DFT results

* A15 tungsten: the bands' velocities (r2SCAN, with PBEsol's spin-orbit correction) plasma energy ħω_p calculated with r2SCAN, including any SOC shift 3.22 eV
* Sr$_{2}$PtCu (P2$_{1}$/m): the bands' velocities (r2SCAN, with PBEsol's spin-orbit correction) plasma energy ħω_p calculated with r2SCAN, including any SOC shift 3.21 eV
* CaTh$_{4}$As$_{5}$ (Immm): the bands' velocities (r2SCAN, with PBEsol's spin-orbit correction) plasma energy ħω_p calculated with r2SCAN, including any SOC shift 3.73 eV
* AuCdIn (F$\bar{4}$3m): the bands' velocities (r2SCAN, with PBEsol's spin-orbit correction) plasma energy ħω_p calculated with r2SCAN, including any SOC shift 7.99 eV